LDA+U run on tetragonal Pu2SOH2 [P-4m2, no. 115] finished: net spin moment = 1.67 μB per atom